First-principles data

compound & system & theory & remark & result \\
\hline
clean TiN(100) & reaction Ru(EtCp)2 → C14H17Ru* + H* (by C-H scission, on the surface's metal atoms; Ru(EtCp)2 = bis(ethylcyclopentadienyl)ruthenium) at a full inhibitor layer of octylphosphonic acid (bound by OctPO3H2 → PC8H18O3* + ½ H2; 5.0 per nm²), less one molecule per cell,, 1.78 nm² cell & r2SCAN+rVV10 & not checked against measurements; a lower path may exist; from a constrained structure, not a true saddle & transition-state energy relative to the separated reactants 3.09 eV; shift of the transition-state energy by the inhibitor, inhibited less uninhibited surface, each at its best site 2.76 eV \\
clean tungsten (110) surface & reaction HfCp(NMe2)3 → C11H22HfN3* + H* (by C-H scission; HfCp(NMe2)3 = (cyclopentadienyl)tris(dimethylamido)hafnium) at a full inhibitor layer of butanethiol (bound by BuSH → C4H9S* + ½ H2; 6.1 per nm²), less one molecule per cell,, 1.48 nm² cell, gas at 10 Pa & transition-state theory on optB88-vdW//r2SCAN+rVV10 & not checked against measurements; from a constrained structure, not a true saddle; the reference layer relaxed to a lower form; with estimated vibrations & activation energy of the reaction from the adsorbed state, from the local Arrhenius slope at 250 °C 5.14 eV; log k (base 10, k in s⁻¹) for the surface reaction from the adsorbed state at 250 °C -41.3; log10 of the reactive sticking coefficient at 250 °C -53.4 \\
amorphous HfO$_2$ surface with an OH density of 6.7 nm⁻² & reaction O-H* + HfCl4 → O-HfCl3* + HCl at a full inhibitor layer of 1,2-ethanedithiol (bound by ethanedithiol + OH* → C2H5S2* + H2O; 3.3 per nm²), 1.19 nm² cell, gas at 10 Pa & transition-state theory on rev-vdW-DF2//r2SCAN+rVV10 & not checked against measurements; an unconfirmed saddle; one patch of a glass that a learned potential made; with estimated vibrations & log k (base 10, k in s⁻¹) for the surface reaction from the adsorbed state at 250 °C 1.1 \\
methyl-terminated amorphous SiO$_2$ with residual OH (2.8 Si-CH$_3$ and 1.4 OH per nm²), a model of SiOCH & reaction CCTBA → Co2(CO)5(C6H10)* + CO (CCTBA = dicobalt hexacarbonyl tert-butylacetylene) at a full inhibitor layer of (dimethylamino)trimethylsilane (bound by SiMe3(NMe2) + H* → SiC3H9* + C2H7N; 0.7 per nm²), 1.45 nm² cell, gas at 10 Pa & transition-state theory on r2SCAN+rVV10 & not checked against measurements; one patch of a glass that a learned potential made; the slab may have a lower form; with estimated vibrations & activation energy of the reaction from the adsorbed state, from the local Arrhenius slope at 250 °C 2.41 eV; log₁₀ of the Arrhenius prefactor for the surface reaction starting from the adsorbed state, in s⁻¹, at 250 °C 11.4; log k (base 10, k in s⁻¹) for the surface reaction from the adsorbed state at 250 °C -11.8; log k$_b$ (base 10, backward reaction, s⁻¹) at 250 °C 7.3; log10 of the reactive sticking coefficient at 250 °C -23.9 \\
bare Ru(0001) & reaction [C12H28NSi]* + HfCl4 → Cl* + [C12H28NSi]HfCl3* at a full inhibitor layer of (dimethylamino)dimethyl(octyl)silane (bound by SiMe2(nOct)(NMe2) → SiC12H28N* + ½ H2; 1.9 per nm²), 1.57 nm² cell, gas at 10 Pa & transition-state theory on rev-vdW-DF2//r2SCAN+rVV10 & not checked against measurements; an unconfirmed saddle; the product can fall back, so it assumes a further step that takes 1 s; with estimated vibrations & log10 of net reaction events per site per second at 150 °C, disregarding competing reactions -17.2; log10 of net reaction events per site per second at 250 °C, disregarding competing reactions -16.5; log10 of net reaction events per site per second at 350 °C, disregarding competing reactions -16.1 \\
bare Cu(111) & (cyclopentadienyl)trimethoxohafnium adsorbed on a full inhibitor layer of acetic acid (bound by AcOH → C2H3O2* + ½ H2; 6.7 per nm²), less one molecule per cell,, 1.48 nm² cell & rev-vdW-DF2//r2SCAN+rVV10 & not checked against measurements & E$_{ads}$ of the molecule (negative = bound) -0.63 eV \\